Simulation summary

Task: estimate the rev-vdW-DF2 result for the band of the Si-O stretch of O bonded to Hf and Si (mixed with the Si-O stretch of OH bonded to Si; one mode per cell) at the reacting site before the step O-H* + O-Hf(C5H5)(NMe2)2* → (O)2Hf(C5H5)(NMe2)* + HNMe2 (earlier: HfCp(NMe2)3 binds at O-H and loses NMe2 as HNMe2) on amorphous SiO2 with 4.1 OH per nm² (1.5 nm² cell) (remark: such values missed their lab check in r2SCAN+rVV10; one small patch, and a learned potential made the glass).
Answer: wave number (harmonic) 949 cm⁻¹